Calculated properties

Crystal & System & Theory & Remark & Result \\
\hline
amorphous InGaZnO4 (cooled at 3 K/ps) & O atom (bonded to 1 In and 3 Zn; 3.18 Å from the defect) at interstitial H (charge +1; as a hydroxyl; nearest metals Zn at 2.3 Å, In at 2.7 Å, In at 2.7 Å, In at 2.8 Å and Zn at 3.0 Å) & r²SCAN & such values missed their lab check; a learned potential made the glass & ¹⁷O quadrupolar coupling constant C_Q -2.61 MHz; EFG asymmetry parameter η 0.57 \\
bare Pt(111) slab & one impact of a neutral 6.8 eV Xe atom, incident at 30° from the normal, on a line that passes 0.39 Å from Pt at the top and 0.99 Å from Pt 2.3 Å below the top, slab at 0 K, depths below the host's highest atom, negative above it & r2SCAN molecular dynamics & one trajectory, not a mean & change in potential energy ΔU at t = 130.6 fs 2.51 eV; change in potential energy ΔU at t = 172.6 fs 2.40 eV; change in potential energy ΔU at t = 208.6 fs 2.95 eV; change in potential energy ΔU at t = 244.6 fs 2.95 eV; change in potential energy ΔU at t = 280.6 fs 2.57 eV; change in potential energy ΔU at t = 322.6 fs 2.10 eV \\